Simulation summary

When an In atom (bonded to 5 O at 2.02 to 2.32 Å) in a-In2O3 (undefected host, quenched structure no. 5) is calculated with LAK on r2SCAN geometries (remark: such values missed their lab check, which had only other elements; a learned potential made the glass), the ¹¹⁵In quadrupolar coupling constant C_Q is -314 MHz.
We ran DFT-r2SCAN on an In atom (bonded to 6 O; 3.91 Å from the defect) at two interstitial H from a split H2 (charge 0; as one H on metal and a hydroxyl; the metals nearest to either H are Zn at 1.6 Å, Zn at 1.9 Å, Ga at 2.3 Å, Zn at 2.5 Å and In at 2.7 Å) in a-InGaZnO (In:Ga:Zn = 3:1:2) (remark: such values missed their lab check, which had only other elements; a learned potential made the glass; includes a lasting rearrangement of the glass) and found that its ¹¹⁵In quadrupolar coupling constant C_Q is 177 MHz and its η (EFG) is 0.71.
When an In atom (bonded to 5 O; 3.16 Å from the defect) at interstitial H (charge -1; as a hydroxyl; nearest metals Ga at 2.5 Å, Ga at 2.6 Å, In at 2.7 Å, In at 3.2 Å and Ga at 3.2 Å) in amorphous In-Ga oxide (In:Ga = 1:2) is calculated with LAK on r2SCAN geometries (remark: such values missed their lab check, which had only other elements; a learned potential made the glass; metals trap two of the electrons, and in HSE06 such forms are almost never as stable as charge +1), the ¹¹⁵In quadrupolar coupling constant C_Q is 238 MHz.
We ran DFT-r2SCAN on an In atom (bonded to 5 O; 3.93 Å from the defect) at interstitial H (charge -1; as H on metal; nearest metals Zn at 1.7 Å, Zn at 1.8 Å, In at 2.9 Å, Zn at 3.0 Å and Zn at 3.2 Å) in non-crystalline In-Zn oxide of metal composition In:Zn = 1:2 (remark: such values missed their lab check, which had only other elements; a learned potential made the glass; usually not the lowest form at this charge; the sign means little, as η is near 1) and found that its ¹¹⁵In quadrupolar coupling constant C_Q is -147 MHz and its η (EFG) is 0.93.
When an In atom (bonded to 7 O at 2.06 to 2.55 Å) in non-crystalline In-Ga oxide of metal composition In:Ga = 2:1 (undefected host, quenched structure no. 8) is calculated with LAK on r2SCAN geometries (remark: such values missed their lab check, which had only other elements; a learned potential made the glass; the sign means little, as η is near 1), the ¹¹⁵In quadrupolar coupling constant C_Q is 176 MHz.
We ran HSE06 on r2SCAN geometries on an In atom (bonded to 4 O; to 5 O without the defect; 2.55 Å from the defect) at an O vacancy (charge 0; the missing O was bonded to 2 In and 2 Zn; nearest metals Zn at 1.6 Å, Zn at 1.8 Å, In at 1.8 Å, In at 2.5 Å and Zn at 3.7 Å) in a-InGaZnO (In:Ga:Zn = 3:1:1) (remark: such values missed their lab check, which had only other elements; a learned potential made the glass) and found that its ¹¹⁵In quadrupolar coupling constant C_Q is 264 MHz.
We ran HSE06 on r2SCAN geometries on an In atom (bonded to 6 O; 2.52 Å from the defect) at an O vacancy holding two H (charge +2; as one H on metal and a hydroxyl; the missing O was bonded to 2 In and 2 Ga; nearest metals Ga at 2.0 Å, In at 2.3 Å, Ga at 2.3 Å, In at 3.0 Å and In at 3.3 Å) in non-crystalline In-Ga oxide of metal composition In:Ga = 1:1 (remark: such values missed their lab check, which had only other elements; a learned potential made the glass) and found that its ¹¹⁵In quadrupolar coupling constant C_Q is 113 MHz.
We ran DFT-r2SCAN on an In atom (bonded to 5 O; to 6 O without the defect; 2.71 Å from the defect) at interstitial H (charge -1; as H on metal; nearest metals In at 1.7 Å, In at 1.8 Å, In at 2.7 Å, Zn at 3.4 Å and Zn at 3.6 Å) in non-crystalline In-Zn oxide of metal composition In:Zn = 5:1 (remark: such values missed their lab check, which had only other elements; a learned potential made the glass; usually not the lowest form at this charge) and found that its ¹¹⁵In quadrupolar coupling constant C_Q is 133 MHz and its η (EFG) is 0.89.